## PSe (space group P21/c), (100) surface, ending in Se over PSe, from the bulk band edges
HSE06 results
IP: 5.96 eV

## InGa3Sb4 (space group P-43m), neutral Sb vacancy, Sb-rich
r²SCAN+rVV10 results
formation energy before relaxation: 3.47 eV

## rock-salt PbTe (space group Fm-3m), interstitial Pb, in the growth that favours it most
r²SCAN+rVV10 with HSE06 band edges results
remark: further charges may be stable
formation energy at the VBM for charge state +4: 0.73 eV
formation energy at the VBM for charge state +3: 0.67 eV
formation energy at the VBM for charge state +2: 0.56 eV
formation energy at the VBM for charge state +1: 1.66 eV
formation energy at the VBM for charge state 0: 2.54 eV

## Cu2CdSiTe2S2 (space group C2), (110) surface, ending in half a plane of Cd over Te, from the bulk band edges
HSE06 results
IP: 5.08 eV

## Ca2PdO4 (space group Pbam), interstitial Pd
r²SCAN with HSE06 band edges results
ε(2+/+) − E_v: 0.70 eV
E_c − ε(2+/+): 1.74 eV
ε(+/0) − E_v: 1.47 eV
E_c − ε(+/0): 0.97 eV

## Co2BiBP2O10(010) surface (space group P21/m, monoclinic), terminated by a half-occupied layer of O, with a half-occupied layer of O, P, Co, O, O, BiBO2, O, O, Co, P and 2 O beneath
r²SCAN+U results
surface relaxation Δz of the outer O atoms (relative to the slab center, outward positive): 0.03 angstrom

## CsTa3O12Se2 (space group P-3m1, trigonal), N_O center, lattice site 6i, frac. coords [0.49, 0.51, 0.82]
r²SCAN with HSE06 band edges results
remark: further charges may be stable
zero-phonon line for electron capture in charge state 0: 2.59 eV
d_FC (electron capture, initial charge state 0): 1.27 eV
mean energy of the phonons coupled to electron capture by a center of charge 0: 58 meV
lower bound on the Huang–Rhys factor S for electron capture in charge state 0: 21.8
classical nonradiative multiphonon (NMP) barrier for electron capture in charge state 0: 0.34 eV
emission maximum assuming radiative electron capture by a center of charge 0: 1.32 eV

## chalcopyrite SnBeP2, Be/Sn site exchange, charge: 0
r2SCAN results
E_f (close antisite pair): 1.11 eV

## rhombohedral LAO(10-11) surface (space group R-3c, rhombohedral), terminated by a half-occupied layer of LaO, with O beneath
r2SCAN results
surface energy per unit area: 1.79 J m-2

## Y2Si2O7 (yttrium pyrosilicate) (space group P21/m, monoclinic), (010) surface, terminated by a half-occupied layer of Y, with 2 O beneath, from the bulk band edges
r2SCAN results
IP: 5.43 eV

## body-centered cubic silver orthophosphate, V_O⁰ center, O-rich
r2SCAN results
formation energy before relaxation: 4.01 eV
change in total magnetic moment: 0.0 μ_B

## Sm(NH2SO3)3·H2O(001) surface (space group P-1, triclinic), terminated by O (out of SO), with a half-occupied layer of O, H, S (out of SO) and N2HO beneath
r²SCAN+rVV10 results
surface energy per unit area: 0.45 J m-2

## Sn2Al2Ca2O9 (space group Pbcn, orthorhombic), V_Ca center
r²SCAN with HSE06 band edges results
ε(-/2-) − E_v: 2.08 eV
E_c − ε(-/2-): 2.76 eV

## β-potassium tetrafluoroargentate(II), (010) surface, F-terminated, with K beneath
r2SCAN results
mean in-plane tensile surface stress: 0.1 N/m

## ZnGeAsP (space group I-42d, tetragonal), randomly substituted solid solution
r2SCAN results
mean Zn–As NN distance: 2.44 angstrom
mean Zn–P NN distance: 2.37 angstrom
mean Ge–As NN distance: 2.43 angstrom
mean Ge–P NN distance: 2.35 angstrom

## BeP2 (beryllium diphosphide) (space group P41212, tetragonal), (001) surface, BeP-terminated, with 2 P beneath
r2SCAN results
surface energy per unit area: 0.82 J m-2

## Hf4BN3(100) surface (space group Pm-3m, cubic), Hf2N2-terminated, with Hf2BN beneath
r2SCAN results
WF: 2.27 eV

## Ge0.733In0.267Te (space group Fm-3m, cubic), randomly substituted solid solution
r²SCAN+rVV10 results
remark: The cell didn't keep the structure that is given, since the atoms of one kind of site moved 0.13 Å together, so its values are those of a distorted form
E_form: -0.12 eV per atom

## Mn(OH)2 (manganese hydroxide) (space group P-3m1, trigonal)
r²SCAN+U+rVV10 results
area-normalized exfoliation energy: 37.7 meV Å⁻²
E_exf: 72 meV atom⁻¹
monolayer E_vac − E_VBM: 2.98 eV
monolayer EA: 1.06 eV

## Ag4Ca(110) surface (space group I4/m, tetragonal), Ag-terminated, with Ag and Ca beneath
r2SCAN results
surface energy per unit area: 0.98 J m-2

## Ge3O4 (space group P42/mbc)
r²SCAN with HSE06 band edges results
p-type pinning energy E_pin(p) − E_VBM: 0.34 eV
n-type pinning energy below the conduction band minimum: 1.18 eV

## Zr3P (space group P42/n), (100) surface, ending in Zr over P
r2SCAN results
surface energy per unit area: 1.97 J m-2

## Pd5As (space group C2/m), (001) surface, ending in 2 Pd over Pd
r2SCAN results
WF: 4.48 eV

## V4MgO10(01-1) surface (space group P-1, triclinic), VO-terminated, with O beneath, from the bulk band edges
HSE06 results
CBM depth below vacuum: 5.17 eV

## aragonite-type strontium carbonate, Li_Sr center
r²SCAN with HSE06 band edges results
remark: further charges may be stable
ε(0/-) − E_v: 1.85 eV
E_c − ε(0/-): 4.59 eV

## ordered Mg0.2Cd0.8Se (space group I-4, tetragonal), F_Se center, 8g site at (0.1, 0.8, 0.76)
r²SCAN+rVV10 with HSE06 band edges results
ε(+/-) − E_v: 1.74 eV
E_c − ε(+/-): 0.20 eV

## RhGaF6(10-11) surface (space group R-3, rhombohedral), terminated by a half-occupied layer of Ga, with F beneath
r2SCAN results
energy of filled surface states above the top of the valence band: 0.40 eV
offset of the empty surface band minimum below the bulk CBM: 0.48 eV
mean in-plane tensile surface stress: 0.1 N/m

## Fe0.5Sc0.5F3 (space group R-3c, rhombohedral), randomly substituted solid solution
r²SCAN+U results
mean Fe–F NN distance: 1.94 angstrom
mean Sc–F NN distance: 2.01 angstrom

## Y2O2.938Se0.062 (space group Ia-3), random alloy
r2SCAN results
mean Y–O NN distance: 2.29 angstrom
mean Y–Se NN distance: 2.67 angstrom

## β-silicon nitride, C_Si–V_Si
r2SCAN results
remark: the host may rearrange around C_Si–v_Si(-1); C_Si–v_Si can rearrange into a lower defect
ε(0/-) − E_v: 1.06 eV

## ordered ZnTe0.2Se0.8(11-20) surface (space group R3m, rhombohedral), Zn5TeSe4-terminated, with Zn5TeSe4 beneath
r2SCAN results
surface energy per unit area: 0.36 J m-2

## MnSb2F12(011) surface (space group P-1, triclinic), F-terminated, with F and F beneath, from the bulk band edges
HSE06 results
IP: 10.24 eV